{"formula": "tetragonal HfY4N5 (101)", "sg": "I4", "case": "top layer N, then Y and N", "xc": "DFT-r2SCAN", "workfunction [eV]": 2.72}
{"formula": "CdPdF6", "sg": "R-3", "case": "O on F's site", "xc": "r2SCAN with HSE06 band edges", "donor level (0/+) above Ev [eV]": 1.21, "donor ionization energy (0/+) [eV]": 2.88, "acceptor ionization energy (−/0) [eV]": 3.32, "acceptor level (−/0) below Ec [eV]": 0.76}
{"formula": "ilmenite-type zinc tin trioxide", "case": "H in an interstitial position", "xc": "DFT-HSE06", "donor level (0/+) above Ev [eV]": 3.34, "donor ionization energy (0/+) [eV]": 0.02}
{"formula": "AlAs (aluminium arsenide)", "case": "H_i diffusion, -1 charge state", "xc": "DFT-r2SCAN", "migration barrier in all three dimensions [eV]": 1.33}
{"formula": "rhombohedral InSiTe", "sg": "R-3m", "xc": "r2SCAN+rVV10 with HSE06 band edges", "p-type limit of EF − EV [eV]": -0.46, "depth of the n-type pinning level below EC [eV]": 0.25}
{"formula": "cubic indium mononitride", "case": "substitutional Sn impurity at the In site, at the chemical potentials of the host's decomposition phases", "xc": "r2SCAN with HSE06 band edges", "remark": "further charges may be stable; Its formation energy is below zero at every Fermi level, so either the crystal takes up this defect in bulk, or a competing phase that would limit it isn't listed", "defect formation energy ΔHD,q (q = +1, EF = EV) [eV]": -1.35, "defect formation energy ΔHD,q (q = 0, EF = EV) [eV]": -0.89}
{"formula": "melilite-type dibarium magnesium disilicate", "case": "substitutional N impurity at the O site, 2c position, (x, y, z) = (0, 0.5, 0.86), growth chemical potentials minimizing the defect's E_form", "xc": "r2SCAN with HSE06 band edges", "defect formation energy at mid-gap [eV]": 1.62}
{"formula": "(GdxLa1−x)2CuO4 (x = 0.625)", "sg": "I4/mmm", "case": "configurationally random alloy", "xc": "DFT-r2SCAN", "heat of mixing [meV atom⁻¹]": 6.9, "interaction parameter Ω [eV per shared site]": 0.104, "volumetric mass density [g/cc]": 7.58, "relative volume of mixing ΔV_mix/V_Vegard [%]": 0.4}
{"formula": "monoclinic PtAgO2", "sg": "P2/m", "case": "substitutional C impurity at the O site, 2n site at (0.41, 0.5, 0.77), chemical potentials fixed by the decomposition phases", "xc": "r2SCAN with HSE06 band edges", "remark": "further charges may be stable", "defect formation energy at mid-gap [eV]": 4.07}
{"formula": "Sr2CaMoO6", "sg": "Pmmn", "case": "(100) surface, ending in 2 O over Sr2CaMoO2, from the bulk band edges", "xc": "DFT-HSE06", "ionisation energy [eV]": 6.84}
{"formula": "massicot (plumbous oxide)", "case": "substitutional F impurity at the O site", "xc": "r2SCAN+rVV10 with HSE06 band edges", "remark": "further charges may be stable", "transition level (−/+) above Ev [eV]": 2.92, "transition level (−/+) below Ec [eV]": 0.04}
{"formula": "(VxCr1−x)2WO6 (x = 0.25)", "sg": "P4_2/mnm", "case": "configurationally random alloy", "xc": "DFT-HSE06", "calculated band gap [eV]": 2.13}
{"formula": "cubic diamond (carbon)", "case": "substitutional As impurity adjacent to a substitutional O impurity", "xc": "DFT-HSE06", "remark": "As_C–O_C(0) has rearranged away from the named sites", "donor level (0/+) above Ev [eV]": 1.86, "donor ionization energy (0/+) [eV]": 3.44}
{"formula": "orthorhombic K2TeOF4 (021)", "sg": "Cmcm", "case": "top layer K, then KOF2, from the bulk band edges", "xc": "DFT-r2SCAN", "E_vac − E_CBM [eV]": 0.85}
{"formula": "bixbyite In2O3", "sg": "Ia-3", "case": "Ge on In's site next to Mo on In's site", "xc": "DFT-r2SCAN", "transition level (3+/4+) above Ev [eV]": 0.84}
{"formula": "Rb3Pr3P4S16", "sg": "P-1", "case": "F on S's site, site 2i at 0.27 0.08 0.7", "xc": "r2SCAN+rVV10 with HSE06 band edges", "remark": "4f levels left out", "transition level (−/+) above Ev [eV]": 1.65, "transition level (−/+) below Ec [eV]": 1.62}
{"formula": "C14 Mn2Nb (0001)", "case": "top layer 3 Mn, then Nb", "xc": "DFT-r2SCAN", "workfunction [eV]": 4.25}
{"formula": "Tl3Cu3Ta2S8", "sg": "C2", "case": "interstitial S, in the growth that favours it most", "xc": "r2SCAN+rVV10 with HSE06 band edges", "remark": "further charges may be stable", "defect formation energy ΔHD,q (q = +2, EF = EV) [eV]": 0.59, "defect formation energy ΔHD,q (q = +1, EF = EV) [eV]": 0.69, "defect formation energy ΔHD,q (q = 0, EF = EV) [eV]": 0.64, "defect formation energy ΔHD,q (q = -1, EF = EV) [eV]": 2.87, "defect formation energy ΔHD,q (q = -2, EF = EV) [eV]": 5.02}
{"formula": "trigonal Sr3MgTa2O9 (strontium magnesium tantalate)", "sg": "P-3m1", "case": "(0001) surface, top layer half a plane of Mg, then SrO3, from the bulk band edges", "xc": "DFT-HSE06", "ionisation energy [eV]": 4.99}
{"formula": "RbNTeO3F4", "sg": "P-1", "case": "(010) surface, ending in F over F and O, from the bulk band edges", "xc": "DFT-r2SCAN", "E_vac − E_CBM [eV]": 3.47}
{"formula": "tetragonal Cr3B2 (110)", "sg": "P4/mbm", "case": "top layer Cr, then 2 Cr and, on the other side, top layer B, then Cr2B2, pattern: 2 of 2 that end so", "xc": "DFT-r2SCAN", "mean specific surface energy [J m-2]": 3.31, "azimuthally averaged mean surface stress (tensile > 0) [N/m]": 2.3}
{"formula": "Ba2NiRhO6", "sg": "Fm-3m", "case": "(111) surface, ending in half a plane of Ni over BaO3", "xc": "r2SCAN+U", "vertical relaxation of surface nickel (negative towards the centre of the slab) [Å]": -0.63}
{"formula": "rhombohedral WBi6O12", "sg": "R-3", "case": "O-site vacancy, 18f site at (0.04, 0.2, 0.39)", "xc": "r2SCAN+rVV10 with HSE06 band edges", "remark": "further charges may be stable", "zero-phonon energy for hole capture at a centre of charge 0 [eV]": 1.71, "reorganization energy for hole capture by the q = 0 defect [eV]": 0.84, "mean phonon energy ħω for hole capture at q = 0 [meV]": 35, "classical NMP hole-capture barrier (initial charge state 0) [eV]": 0.23, "luminescence peak if a centre of charge 0 captures a hole radiatively [eV]": 0.87, "emission bandwidth at 300 K for hole capture by a center of charge 0 [eV]": 0.53}
{"formula": "zinc-blende SiGe", "case": "substitutional P impurity at the Ge site adjacent to O in an interstitial position, ordered alloy", "xc": "DFT-r2SCAN", "metastable donor level (0/+) above Ev [eV]": 0.82, "metastable acceptor ionization energy (−/0) [eV]": 0.57}
{"formula": "m-zirconium oxide", "case": "substitutional C impurity at the O site adjacent to a substitutional Ti impurity at the Zr site", "xc": "PBE0", "remark": "some electrons of C_O–Ti_Zr(-3) may be the host's own", "complex binding energy (positive means attraction) for (C_O-Ti_Zr)^{3-} formed from C_O^{2-} + Ti_Zr^{-} [eV]": -0.51}
{"formula": "tetragonal In3Ru (100)", "sg": "P4_2/mnm", "case": "top layer half a plane of In, then RuIn2", "xc": "DFT-r2SCAN", "workfunction [eV]": 4.10}
{"formula": "orthorhombic ZnGa2O4 (zinc gallium oxide)", "sg": "Imma", "case": "Zn-site vacancy, under the most favorable growth conditions for the defect", "xc": "r2SCAN with HSE06 band edges", "remark": "further charges may be stable", "defect formation energy at mid-gap [eV]": 2.88}
{"formula": "Y6MoO12", "sg": "R-3", "case": "(11-20) surface, ending in Y over O, from the bulk band edges", "xc": "DFT-HSE06", "E_vac − E_CBM [eV]": 1.27}
{"formula": "orthorhombic K2AlF5·H2O", "sg": "Cmcm", "case": "antisite F on the O sublattice, under the most favorable growth conditions for the defect", "xc": "r2SCAN with HSE06 band edges", "defect formation energy at mid-gap [eV]": 1.80}
{"formula": "monoclinic BiAc2Rb3S6", "sg": "C2/m", "case": "substitutional Ba impurity at the Rb site, Wyckoff site 4g, x = 0, y = 0.33, z = 0, growth conditions minimizing the defect's E_form", "xc": "r2SCAN+rVV10 with HSE06 band edges", "remark": "further charges may be stable", "defect formation energy at mid-gap [eV]": 0.43}
{"formula": "monoclinic LiCsCN2", "sg": "P2/c", "case": "substitutional Si impurity at the N site, under the most favorable growth conditions for the defect", "xc": "r2SCAN with HSE06 band edges", "remark": "further charges may be stable", "defect formation energy at mid-gap [eV]": 4.28}
{"formula": "monazite-type cerium orthophosphate (001)", "case": "top layer O, then 2 O, from the bulk band edges", "xc": "DFT-HSE06", "E_vac − E_CBM [eV]": 2.10}